We ran HSE06 on r²SCAN geometries on a Zn atom (bonded to 5 O; 2.75 Å from the defect) at an O vacancy holding one H (charge -1; as H on metal; the missing O was bonded to 1 In, 2 Ga and 1 Zn; nearest metals Zn at 2.1 Å, In at 2.2 Å, Ga at 2.2 Å, Ga at 2.8 Å and Zn at 3.1 Å) in a-InGaZnO (In:Ga:Zn = 1:4:1) (remark: such values missed their lab check; a learned potential made the glass; it may ionize in a larger cell; metals trap two of the electrons, and in HSE06 such forms are almost never as stable as charge +1) and found that its QCC C_Q for Zn-67 is -13.9 MHz.